Formula, Theory, Minimum adsorbate–surface Ta–N distance [angstrom], Shortest adsorbate-surface Ta-Ta bond length [angstrom], Minimum adsorbate–surface N–Ta distance [angstrom], Length of the longest Ta-N bond within the adsorbed species [angstrom], Length of the longest C-N bond within the adsorbed species [angstrom]
Ta(N(CH3)2)3(NH3) adsorbed on N-terminated ε-TaN(10-11), rev-vdW-DF2, 2.37, 2.91, 2.19, 2.37, 1.49